First-principles data

| compound | symmetry | functional | result |
|---|---|---|---|
| Au2 Bi1 Cu2 | #127 | DFT (r2SCAN) | bismuth 6p occupation number per atom 3.3; occupied Bi 6p band center relative to the Fermi level -3.95 eV |
| Co3 Cu1 F12 Rb2 | #2 | r2SCAN+U | fluorine 2p occupation number per atom 5.7; VBM-referenced center of mass of the occupied F 2p partial DOS -4.14 eV |
| Ag6 Ba12 Ir1 | #148 | DFT (r2SCAN) | barium 5p occupation number per atom 6.0; occupied Ba 5p band center relative to the Fermi level -14.60 eV; iridium 5d occupation number per atom 8.9; occupied Ir 5d band center relative to the Fermi level -2.22 eV; silver 4d occupation number per atom 9.9; occupied Ag 4d band center relative to the Fermi level -5.12 eV |
| Ca3 O8 Ru2 Sr1 | #45 | DFT (r2SCAN) | ruthenium 4d occupation number per atom 5.9; occupied Ru 4d band center relative to the Fermi level -4.01 eV; oxygen 2p occupation number per atom 5.1; occupied O 2p band center relative to the Fermi level -4.04 eV |
| Pd7InTe2 | I4/mmm | DFT (r2SCAN) | tellurium 5s occupation number per atom 1.7; occupied Te 5s band center relative to the Fermi level -12.83 eV; tellurium 5p occupation number per atom 4.1; occupied Te 5p band center relative to the Fermi level -4.81 eV |
| La1 Mn4 O10 Sr3 | #6 | r2SCAN+U | lanthanum 5d occupation number per atom 1.2; occupied La 5d band center relative to the Fermi level -4.69 eV; lanthanum 4f occupation number per atom 0.2; occupied La 4f band center relative to the Fermi level -3.63 eV; manganese 3d occupation number per atom 5.0; occupied Mn 3d band center relative to the Fermi level -4.61 eV |
| Nb2 Pd1 W1 | #65 | DFT (r2SCAN) | niobium 4d occupation number per atom 4.2; occupied Nb 4d band center relative to the Fermi level -2.27 eV; tungsten 5d occupation number per atom 4.9; occupied W 5d band center relative to the Fermi level -2.50 eV; palladium 4d occupation number per atom 9.2; occupied Pd 4d band center relative to the Fermi level -3.50 eV |
| Ce1 Ru1 Si1 | #129 | DFT (r2SCAN) | silicon 3p occupation number per atom 2.7; occupied Si 3p band center relative to the Fermi level -3.12 eV |
| Be1 K1 P1 | #62 | DFT (r2SCAN) | potassium 3p occupation number per atom 6.0; VBM-referenced center of mass of the occupied K 3p partial DOS -14.22 eV; phosphorus 3p occupation number per atom 4.1; VBM-referenced center of mass of the occupied P 3p partial DOS -1.78 eV |
| Nd1 Ru1 Si2 | #11 | DFT (r2SCAN) | neodymium 5d occupation number per atom 2.3; occupied Nd 5d band center relative to the Fermi level -2.54 eV; ruthenium 4d occupation number per atom 7.5; occupied Ru 4d band center relative to the Fermi level -2.77 eV; silicon 3p occupation number per atom 2.7; occupied Si 3p band center relative to the Fermi level -3.49 eV |
| Fe1 Rh1 Sc1 Zr1 | #99 | DFT (r2SCAN) | scandium 3d occupation number per atom 1.8; occupied Sc 3d band center relative to the Fermi level -2.08 eV; zirconium 4d occupation number per atom 3.1; occupied Zr 4d band center relative to the Fermi level -2.50 eV; iron 3d occupation number per atom 7.0; occupied Fe 3d band center relative to the Fermi level -1.47 eV |
| Ac1 O6 Rb3 Sb2 | #164 | DFT (r2SCAN) | antimony 5s occupation number per atom 1.3; VBM-referenced center of mass of the occupied Sb 5s partial DOS -6.17 eV; antimony 5p occupation number per atom 1.8; VBM-referenced center of mass of the occupied Sb 5p partial DOS -2.76 eV; oxygen 2p occupation number per atom 5.0; VBM-referenced center of mass of the occupied O 2p partial DOS -1.83 eV |